First-principles data

Calculations on zinc-blende CdTe in F-43m (+4.5% uniaxial strain along [110]) with r²SCAN yield a frequency of the lowest Γ-point optical mode (negative values denote imaginary frequencies) of 130.1 1/cm.

With PET-MAD-S 1.6 (machine-learned potential), we obtain for Li₄OBr₂ in I4/mmm (under uniaxial strain of +2.25% in the [110] direction) a volume of 15.2 Å^3/atom.

Calculations on the thallium gallium aluminum phosphide TlGa₄AlP₆ in P3m1 with HSE yield a volume of 21.5 Å^3/atom.

With DFT-LDA, we obtain for RuMoSi4C6 in P3m1 an electronic density of states near the Fermi level (within about 0.4 eV) of 0.288 states/eV per atom.